hydroxylated wurtzite ZnO(0001) with 5.6 bridging OH/nm², reaction O-H* + Zr(NMe2)4 → O-Zr(NMe2)3* + HNMe2 (first ligand exchange), 1.08 nm² surface cell by r2SCAN+rVV10 (remark: other bonds change too; the polar slab has an unscreened field) → QTAIM (Bader) charge of the reacting O atom at the transition state -1.30 e, QTAIM (Bader) charge of the reacting H atom at the transition state 0.56 e, QTAIM (Bader) charge of the reacting Zr atom at the transition state 2.54 e, QTAIM (Bader) charge of the reacting N atom at the transition state -1.22 e
an O vacancy near the interface of amorphous Al2O3 on β-Ga2O3(-201), 1.4 Å into the amorphous Al2O3 from interface 1, total charge +1, reaction: H in the O vacancy → the vacancy + H on a nearby anion by HISS (remark: one path at one site in one model; not checked against measurements) → ETS − EIS 3.04 eV
wurtzite Al0.67Sc0.33N with 33.3% Ga on the cation sublattice, stress-free, Sc16Al16Ga16N48 SQS supercell, one configuration by HSE06 → clamped static relative permittivity perpendicular to the c axis 9.75, static dielectric tensor component ε33 at fixed strain 12.62
the reaction CH3CH2C* → CH3CHC* + H* on Al-terminated RuAl(100) by harmonic transition-state theory on optB88-vdW//rev-vdW-DF2 (remark: the same calculation in rev-vdW-DF2 missed its lab check on barriers) → log₁₀ of the forward rate constant kf (s⁻¹) at 200 °C 8.2, log₁₀ of the forward rate constant kf (s⁻¹) at 300 °C 9.0, log₁₀ of the forward rate constant kf (s⁻¹) at 400 °C 9.6, 300 °C reverse rate constant per site at unit coverages, log10(k/s⁻¹) 8.3
GaN, Sr_Ga, M_tot = 2 μ_B at q = +1, M_tot = 1 μ_B at q = 0 by DD-r2SCAN (remark: the carrier changes its orbital on the way; from an extrapolated curve; such barriers missed their lab check, and real ones can be far lower) → classical electron-capture energy barrier from the crossing of the configuration-coordinate curves, initial charge +1 2.42 eV, classical activation energy for hole capture at charge 0, from the CC diagram 0.00 eV
gas-phase protolysis Cu(iPr-amd) + HCl → CuCl + HiPr-amd, HiPr-amd: N,N'-diisopropylacetamidine, iPr-amd: N,N'-diisopropylacetamidinate by r2SCAN-D4//ωB97X-D3(BJ) (remark: the same calculation in ωB97M-V missed its lab check on transition metals' reaction enthalpies) → molar reaction enthalpy ΔrH at T = 298 K -60.1 kJ mol⁻¹
a-GeO2, reaction Ge-O + H2O → Ge-OH + H-O of one molecule with one Ge-O bond, breaking one 1.75 Å bond, chosen for its low saddle-point energy, between an attacked Ge with 4 O ligands and a leaving O linking 2 Ge at an angle of 126° by r2SCAN+rVV10 (remark: this method missed its lab check on reaction energies; a learned potential made the glass) → reaction Gibbs energy at 25 °C and 1 bar partial pressure of each gas -0.23 eV, reaction Gibbs energy at 400 °C and 1 bar partial pressure of each gas 0.37 eV, reaction Gibbs energy at 900 °C and 1 bar partial pressure of each gas 1.12 eV
Al2O3/Al0.25Ga0.75N(0001) stack, O atom (bonded to 2 Al at 1.69 to 1.74 Å with an angle of 130°; 3.0 Å from the defect's centre; 1.2 Å into the amorphous Al2O3 from the interface at the N face (000-1) of Al0.25Ga0.75N) at an O vacancy (charge +2; 3.9 Å into the amorphous Al2O3 from the interface at the N face (000-1) of Al0.25Ga0.75N) in a stack by HSE06 ΔSCF (remark: atoms' shifts narrowly missed their lab check; one small model of the interface; the glass has partly ordered; includes a wider rearrangement of the stack; atoms move off their sites) → O 1s BE shift (reference: mean peak position inside the amorphous Al2O3, defect absent) -0.72 eV
gas-phase reaction SiCl4 → SiCl3 + Cl by ωB97M-V//PBE0-D3(BJ) → enthalpy change for the reaction at 298 K 462.3 kJ mol⁻¹
a-InGaZnO4 (cooling rate 270 K/ps), O atom (bonded to 2 In and 1 Ga at 1.92 to 2.12 Å), sample 7, generated by quenching, no defect introduced by HSE06 on r2SCAN geometries (remark: such values missed their lab check; a learned potential made the glass) → ¹⁷O NMR quadrupolar coupling parameter C_Q -3.84 MHz
intermediate in the aqueous cleavage of the Si-O bond of Si(CH3)2(CH2OC(O)(C(CH3)(=CH2)))-OCH3 by acid hydrolysis with H3O⁺, 3 further explicit waters, etchant at 1 mol/L, associative path; at this point: adduct by ωB97M-V/SMD//B3LYP-D4 → Wiberg bond index (WBI) for the Si-O bond to the departing group 0.42, IAO net charge q(Si) of the central atom 1.48 e, IAO charge q(O) of the leaving atom -0.56 e
gas-phase dissociation SnMe3(SiMe3) → SnMe2(SiMe3) + CH3 by PBE0-D3(BJ)//ωB97X-D3(BJ) (remark: not checked against measurements) → D_0 2.79 eV
the gas-phase reaction SiF3(OMe) → SiF2(OMe) + F by PBE0-D3(BJ) → R(Si-F_LG) in the reactant, LG = leaving group 1.573 Å, total Wiberg-Mayer bond index to the leaving ligand 0.68, compliance-based force constant of the bond that breaks 586 N/m, q_Bader(leaving ligand) in the reactant -0.85 e, vertical electronic dissociation energy (unrelaxed fragments) 667 kJ mol⁻¹
CHC(O)CHO adsorbed on Cu(111) by rev-vdW-DF2 (remark: this method missed its lab check) → formation energy E_f with respect to gaseous CH4, H2O and H2 5.48 eV
antipolar Pbca Hf0.5Zr0.5O2 (010) slab in vacuum (6 cation layers), +1.5% equibiaxial strain, adsorbate-free, plane-by-plane Hf/Zr alternation, hkl relative to a 10.0 × 5.2 × 5.1 Å cell by r2SCAN+rVV10 (remark: the same calculation in HSE06 missed its lab check; the k-mesh can miss a band edge) → ionisation potential from the bulk valence band maximum at the higher-vacuum-level face 8.92 eV, ionization energy (IE) from the bulk VBM to the lower of the two faces' vacuum levels 8.88 eV
hydroxylated rutile SnO2(110), with 4.7 terminal OH and 4.7 bridging OH per nm², after adsorbing 0.8 HF per nm², 1.29 nm² cell by RPBE//r2SCAN+rVV10 (remark: sensitive to the slab's thickness) → shift of the vacuum level from the unmodified surface, relative to the potential deep in the slab 0.09 eV